r2SCAN meta-GGA predicts that BaRu2Al9 [P6/mmm] has a reflectance (450 nm) of 53 %, a reflectance (550 nm) of 51 %, a reflectance (633 nm) of 48 % and a reflectance (650 nm) of 47 %.

r2SCAN+U predicts that Cs2Cu2IrO6 [R-3m] has a reflectance (450 nm) of 20 %, a reflectance (550 nm) of 33 %, a reflectance (633 nm) of 32 % and a reflectance (650 nm) of 34 %.

r2SCAN meta-GGA predicts that La6RhIr2Pd [R3] has a reflectance (450 nm) of 44 %, a reflectance (550 nm) of 44 %, a reflectance (633 nm) of 43 % and a reflectance (650 nm) of 45 %.

r2SCAN meta-GGA predicts that Tb2CdGe2 [P4/mbm] has a reflectance (450 nm) of 49 %, a reflectance (550 nm) of 51 %, a reflectance (633 nm) of 47 % and a reflectance (650 nm) of 46 %.

r2SCAN meta-GGA gives V5MoRu4 [P4/mmm] a reflectance (450 nm) of 63 %, a reflectance (550 nm) of 60 %, a reflectance (633 nm) of 61 % and a reflectance (650 nm) of 61 %.

r2SCAN meta-GGA predicts that Ag2Au5Al [Pbam] has a reflectance (450 nm) of 60 %, a reflectance (550 nm) of 72 %, a reflectance (633 nm) of 77 % and a reflectance (650 nm) of 78 %.

r2SCAN meta-GGA predicts that Zr2Ni2Pd2InAl [P-4m2] has a reflectance (450 nm) of 43 %, a reflectance (550 nm) of 45 %, a reflectance (633 nm) of 43 % and a reflectance (650 nm) of 42 %.

r2SCAN meta-GGA predicts that Nb12Sn3Te [Pmmm] has a reflectance (450 nm) of 55 %, a reflectance (550 nm) of 56 %, a reflectance (633 nm) of 57 % and a reflectance (650 nm) of 57 %.

r2SCAN meta-GGA predicts that BaZrZn4 [P6/mmm] has a reflectance (450 nm) of 51 %, a reflectance (550 nm) of 52 %, a reflectance (633 nm) of 53 % and a reflectance (650 nm) of 53 %.

r2SCAN meta-GGA predicts that Sr2NiRuIn4 [Amm2] has a reflectance (450 nm) of 46 %, a reflectance (550 nm) of 46 %, a reflectance (633 nm) of 55 % and a reflectance (650 nm) of 56 %.

r2SCAN meta-GGA gives Hf2PS [R3m] a reflectance (450 nm) of 43 %, a reflectance (550 nm) of 63 %, a reflectance (633 nm) of 63 % and a reflectance (650 nm) of 63 %.

r2SCAN meta-GGA gives Au5AlSn2 [C2/m] a reflectance (450 nm) of 71 %, a reflectance (550 nm) of 76 %, a reflectance (633 nm) of 79 % and a reflectance (650 nm) of 79 %.

r2SCAN meta-GGA predicts that CaLaAgGa [F-43m] has a reflectance (450 nm) of 59 %, a reflectance (550 nm) of 62 %, a reflectance (633 nm) of 55 % and a reflectance (650 nm) of 54 %.

r2SCAN meta-GGA gives LaRhIrGa2 [I-4m2] a reflectance (450 nm) of 49 %, a reflectance (550 nm) of 53 %, a reflectance (633 nm) of 54 % and a reflectance (650 nm) of 54 %.

r2SCAN meta-GGA gives MgAg2Ge [P4/mmm] a reflectance (450 nm) of 68 %, a reflectance (550 nm) of 65 %, a reflectance (633 nm) of 62 % and a reflectance (650 nm) of 62 %.

r2SCAN meta-GGA gives Y2Rh2Zn [Immm] a reflectance (450 nm) of 47 %, a reflectance (550 nm) of 45 %, a reflectance (633 nm) of 49 % and a reflectance (650 nm) of 50 %.